Simulation summary

According to optB88-vdW//rev-vdW-DF2, the reaction SiHCl* → SiH* + Cl* on Mo/Si-terminated tetragonal MoSi2(110) (remark: the same calculation in rev-vdW-DF2 missed its lab check) has an intrinsic activation energy of the surface step, from the adsorbed reactant of 0.06 eV.
According to rev-vdW-DF2, RuO(CH3)F3* dissociation into RuOF3* and CH3* on Ru(0001) (remark: this method missed its lab check; further bonds break past the saddle) has an intrinsic activation energy of the surface step, from the adsorbed reactant of 0.53 eV.
At the rev-vdW-DF2 level, the reaction CCCH(O)O* → HCOO* + C2* on Mo(321) (remark: this method missed its lab check) shows an intrinsic activation energy of the surface step, from the adsorbed reactant of 0.36 eV.
At the optB88-vdW//rev-vdW-DF2 level, the elementary step SiClI* → SiI* + Cl* over the silicon-terminated (021) facet of C49-phase TiSi2 (axis convention a < c < b) (remark: the same calculation in rev-vdW-DF2 missed its lab check; the saddle has no imaginary mode on a rigid slab; the surface itself rearranges) shows an intrinsic activation energy of the surface step, from the adsorbed reactant of 0.21 eV.
According to RPBE//rev-vdW-DF2, splitting of chemisorbed Al(CH2CHCH2) into a aluminum adatom and adsorbed CH2CHCH2 on CoAl(110) with a mixed aluminum/cobalt termination has an intrinsic activation energy of the surface step, from the adsorbed reactant of 0.90 eV.
At the optB88-vdW//rev-vdW-DF2 level, the reaction (CH3)3CN* → CH3C(CH3)CH3* + N* on Si-terminated tetragonal WSi2(112) (remark: the same calculation in rev-vdW-DF2 missed its lab check; the saddle is mainly another motion than the bond's breaking) shows an intrinsic activation energy of the surface step, from the adsorbed reactant of 1.38 eV.
At the RPBE//rev-vdW-DF2 level, H loss from adsorbed Mo(NH2)Cl2 to give Mo(NH)Cl2* and H* on β-Mo2N(001) with Mo/N termination shows an intrinsic activation energy of the surface step, from the adsorbed reactant of 1.62 eV.
At the RPBE//rev-vdW-DF2 level, the surface dissociation step AlClI3* + * → AlI3* + Cl* on Al/Ir-terminated IrAl(110) (remark: a bond is so stretched that an adsorbate may be little more than its pieces; the path may rise further; the barrier may be far too high, as the path may not begin at the reactant's lowest pose; only an estimate, as no saddle converged) shows an intrinsic activation energy of the surface step, from the adsorbed reactant of 1.25 eV.
According to r2SCAN+rVV10//rev-vdW-DF2, the decomposition step of surface-bound cyclic C(CHC)CCHCHCH to cyclic C(CHC)CCCHCH plus adsorbed H on Ir(111) (remark: the same calculation in rev-vdW-DF2 missed its lab check) has an intrinsic activation energy of the surface step, from the adsorbed reactant of 1.16 eV.
At the RPBE//rev-vdW-DF2 level, CH3CHCH2* → CH2CHCH2* + H* on Ni(111) shows an intrinsic activation energy of the surface step, from the adsorbed reactant of 0.60 eV and a transition-state energy relative to the gas-phase reactant of 0.55 eV.
At the r2SCAN+rVV10//rev-vdW-DF2 level, the reaction CH2NCH* → CH2NC* + H* on Ni/Si-terminated NiSi(111) (remark: the same calculation in rev-vdW-DF2 missed its lab check) shows an intrinsic activation energy of the surface step, from the adsorbed reactant of 1.05 eV.
At the r2SCAN+rVV10//rev-vdW-DF2 level, the reaction IrCl(CO)* → IrCl* + CO* on Si-terminated IrSi(011) (axes b < a < c) (remark: the same calculation in rev-vdW-DF2 missed its lab check) shows an intrinsic activation energy of the surface step, from the adsorbed reactant of 1.13 eV.
At the optB88-vdW//rev-vdW-DF2 level, SiH2Br2_ads → SiH2Br_ads + Br_ads on silicon-terminated NbSi2(10-12) (remark: the same calculation in rev-vdW-DF2 missed its lab check; it probably has a faster way to split) shows an intrinsic activation energy of the surface step, from the adsorbed reactant of 0.17 eV and a transition-state energy relative to the gas-phase reactant of -0.73 eV.
According to rev-vdW-DF2, the reaction SiHI* → SiH* + I* on Si-terminated Mo3Si(110) (remark: this method missed its lab check) has an intrinsic activation energy of the surface step, from the adsorbed reactant of 0.06 eV.
According to r2SCAN+rVV10//rev-vdW-DF2, the reaction Ti(N(CH3)2)2(HCl)NCl* → Ti(N(CH3)2)2NCl* + HCl* on N/Ti-terminated TiN(100) (remark: the same calculation in rev-vdW-DF2 missed its lab check; the barrier may be far too high, as the path may not begin at the reactant's lowest pose; a reactant or product has no intact minimum) has an intrinsic activation energy of the surface step, from the adsorbed reactant of 0.92 eV.
At the optB88-vdW//rev-vdW-DF2 level, the reaction CH3CH(CH3)NC(CH3)NC(CH3)2O* → CH3CH(CH3)NC(CH3)N* + CH3C(CH3)O* on Cu(111) (remark: the same calculation in rev-vdW-DF2 missed its lab check) shows an intrinsic activation energy of the surface step, from the adsorbed reactant of 0.75 eV.
According to rev-vdW-DF2, the reaction SiH3I* → SiH2I* + H* on Si-terminated TiSi(210) (axes b < c < a) (remark: this method missed its lab check; it probably has a faster way to split) has an intrinsic activation energy of the surface step, from the adsorbed reactant of 0.18 eV and a transition-state energy relative to the gas-phase reactant of -1.61 eV.
At the r2SCAN+rVV10//rev-vdW-DF2 level, the reaction SiHN(C(CH3)(NCH3))(CH3)* → Me-amd* + SiH* on Sc/Si-terminated ScSi(010) (axes c < a < b) (Me-amd: N,N'-dimethylacetamidinate) (remark: the same calculation in rev-vdW-DF2 missed its lab check; the program warned about an electronic state) shows an intrinsic activation energy of the surface step, from the adsorbed reactant of 0.05 eV.
At the rev-vdW-DF2 level, WO2I2* → WO2I* + I* on W(110) (remark: this method missed its lab check) shows an intrinsic activation energy of the surface step, from the adsorbed reactant of 0.18 eV and a transition-state energy relative to the gas-phase reactant of -5.24 eV.
At the RPBE//rev-vdW-DF2 level, the CH3NH2* → CH2NH2* + H* step on the Si-terminated PtSi(011) slab (axes b < a < c) (remark: the barrier may be too low, as DFT didn't follow the whole path; a much lower path may exist) shows an intrinsic activation energy of the surface step, from the adsorbed reactant of 1.54 eV and a transition-state energy relative to the gas-phase reactant of 0.64 eV.
According to r2SCAN+rVV10//rev-vdW-DF2, the surface dissociation step RhH(PF3)3* + * → Rh(PF3)3* + H* on Al/Rh-terminated RhAl(110) (remark: the same calculation in rev-vdW-DF2 missed its lab check) has an intrinsic activation energy of the surface step, from the adsorbed reactant of 0.10 eV.
At the r2SCAN+rVV10//rev-vdW-DF2 level, Ta(CH3O)2* → Ta(CH3O)* + CH3O* on Al-terminated Al3Ta(110) (remark: the same calculation in rev-vdW-DF2 missed its lab check; the saddle has no imaginary mode on a rigid slab; an earlier saddle may be higher) shows an intrinsic activation energy of the surface step, from the adsorbed reactant of 0.73 eV.
According to rev-vdW-DF2, the ligand dissociation step Al(N(CH3)2)F_ads → AlF_ads + N(CH3)2_ads on the Al-terminated RuAl(100) slab (remark: this method missed its lab check) has an intrinsic activation energy of the surface step, from the adsorbed reactant of 1.10 eV.
According to rev-vdW-DF2, the reaction Co(Cp)* → Co* + (Cp)* on Si-terminated CoSi2(111) precovered with 16.1 Si per nm² (1.12 nm² cell) (remark: this method missed its lab check on clean surfaces' barriers) has an intrinsic activation energy of the surface step, from the adsorbed reactant of 1.68 eV, a reverse barrier referenced to the products adsorbed separately of 0.59 eV and a ΔETS relative to the clean surface (gas-phase reference for both) of 0.64 eV.